Computed values

Within rev-vdW-DF2, the CH$_2$CO adsorbate on Rh(111) (remark: this method missed its lab check) is found to have a ΔE$_{ads}$ (negative for stable adsorption) of -1.78 eV and a formation energy referenced to gas-phase CH$_4$, H$_2$O and H$_2$ of 2.08 eV.

Within GGA-PBEsol, the band of the scissor of NH2 bonded to Si (4 modes per cell) at the reacting site before the step N-H* + MoO2Cl2 → N-MoO2Cl* + HCl on NH$_2$/H-terminated Si(100)-(2×1) (one of each per dimer, all NH$_2$ on the same side of the dimer row) (A$_{cell}$ = 1.2 nm²) (remark: not checked against measurements; rough, from few k-points) is found to have an I$_{IR}$ per cell (in-plane, x + y) of 37 km/mol.